formula, space group, functional, lowest optical phonon frequency at Γ (imaginary shown as negative) [cm⁻¹]
NiGe, P4/nmm, SevenNet-l3i5 (machine-learned potential), 105.6